| crystal | case | theory | remark | result |
|---|---|---|---|---|
| a bilayer of GaSe-type Ga2SSe (S-Ga-Ga-Se from the bottom) on SnS2 in AbC CaaC stacking | sites lettered from the bottom, anions in capitals, strained to a common lattice | HSE06-D3(BJ) on r2SCAN+rVV10 geometries | not checked against measurements | electrostatic potential step (vacuum above minus below) 222.3 mV |
| parallel-stacked bilayer WSi2N4 (AbBcBbA BcCaCcB) | layers pressed together at 2 GPa, registry given from bottom to top, anions as capital letters | HSE06-D3(BJ) on r2SCAN+rVV10 geometries | not checked against measurements | electrostatic potential step (vacuum above minus below) 188.2 mV |
| ZrSe2-supported ZrSSe layer (S-Zr-Se upward) in AbC CaB registry | registry given bottom first, anions in caps, strained to a shared lattice constant a | rev-vdW-DF2 | not checked against measurements | electrostatic potential step (vacuum above minus below) -65.6 mV |
| PtS2-supported PtSSe layer (Se-Pt-S upward) in AbC BaC registry | registry given bottom first, anions in caps, strained to a shared lattice constant a | rev-vdW-DF2 | not checked against measurements | electrostatic potential step (vacuum above minus below) -595.0 mV; interlayer shear mode of rigid layers 17.8 cm-1; interlayer breathing mode of rigid layers 28.3 cm-1 |
| bilayer of GaSe-type Ga2SeTe (Se-Ga-Ga-Te from the bottom) on ZrSe2 midway between AbC AccA and AbC BaaB stacking | registry given bottom first, anions in caps, strained to a shared lattice constant a | optB86b-vdW | not checked against measurements; rough, as the gap is nearly or fully closed | electrostatic potential step (vacuum above minus below) 400.5 mV |
| parallel bilayer of GaSe-type AlSe on SnS2 in AbC CaaC stacking | registry given bottom first, anions in caps, strained to a shared lattice constant a | optB86b-vdW | not checked against measurements | electrostatic potential step (vacuum above minus below) 28.9 mV |
| a bilayer of SnSSe (S-Sn-Se from the bottom) on PtSe2 in AbC CaB stacking | sites lettered from the bottom, anions in capitals, strained to a common lattice | optB86b-vdW | not checked against measurements | electrostatic potential step (vacuum above minus below) 371.4 mV |
| bilayer of GaSe-type Ga2SeTe (Te-Ga-Ga-Se from the bottom) on SnSe2 in AbC CaaC stacking | registry given bottom first, anions in caps, strained to a shared lattice constant a | HSE06-D3(BJ) on r2SCAN+rVV10 geometries | not checked against measurements | electrostatic potential step (vacuum above minus below) -293.3 mV |
| HfSSe (Se-Hf-S from the top) on HfS2 in the AbC CbA stacking | registry given bottom first, anions in caps, strained to a shared lattice constant a | optB86b-vdW | not checked against measurements | electrostatic potential step (vacuum above minus below) 1.2 mV |
| antiparallel bilayer of H-WTe2 on SnS2 in AbC CbC stacking | registry given bottom first, anions in caps, strained to a shared lattice constant a | HSE06-D3(BJ) on r2SCAN+rVV10 geometries | not checked against measurements; rough, as the gap is nearly or fully closed | electrostatic potential step (vacuum above minus below) 0.3 mV |
| 4L GaS (AbbA/CaaC/AbbA/BaaB) | stacking notation starts at the bottom, capitals mark anions | HSE06-D3(BJ) on r2SCAN+rVV10 geometries | not checked against measurements | electrostatic potential step (vacuum above minus below) -0.4 mV; out-of-plane 2D polarization (positive upward) -0.004 pC/m |
| 3-layer stack of α-In2Se3-type Ga2Se3 (fourfold side up) in AcBbA BaCcB CbAaC stacking | stacking notation starts at the bottom, capitals mark anions | rev-vdW-DF2 | not checked against measurements; rough, as the gap is nearly or fully closed | electrostatic potential step (vacuum above minus below) 2083.1 mV; out-of-plane 2D polarization (positive upward) 18.444 pC/m |
| an antiparallel bilayer of MgBr2 on HfSe2 in AbC CbA stacking | sites lettered from the bottom, anions in capitals, strained to a common lattice | rev-vdW-DF2 | not checked against measurements | electrostatic potential step (vacuum above minus below) 109.0 mV |
| bilayer of H-MoSeTe (Se-Mo-Te from the bottom) in AbA CaC stacking | stacking notation starts at the bottom, capitals mark anions | HSE06-D3(BJ) on r2SCAN+rVV10 geometries | not checked against measurements | electrostatic potential step (vacuum above minus below) 1558.7 mV |
| parallel bilayer of H-WTe2 on PtS2 in AbC AbA stacking | registry given bottom first, anions in caps, strained to a shared lattice constant a | optB86b-vdW | not checked against measurements | electrostatic potential step (vacuum above minus below) 425.4 mV; interlayer shear mode of rigid layers 15.9 cm-1; interlayer breathing mode of rigid layers 23.0 cm-1 |
| bilayer of GaSe-type Ga2SSe (S-Ga-Ga-Se from the bottom) in AbbA AccA stacking | stacking notation starts at the bottom, capitals mark anions | optB86b-vdW | not checked against measurements | electrostatic potential step (vacuum above minus below) 531.8 mV |